Formula  Space group  System  Theory  Drude ħω_p (c-axis component) [eV]  Directionally averaged resistivity–mean free path product [10⁻¹⁶ Ω m²]  Resistivity–mean free path product in the basal plane [10⁻¹⁶ Ω m²]  Product of resistivity and electron mean free path along the c direction [10⁻¹⁶ Ω m²]
beta-Sn  I41/amd  +4.5% biaxial strain in the (001) plane, other dimensions held  PBE  7.836  8.447  7.842  9.990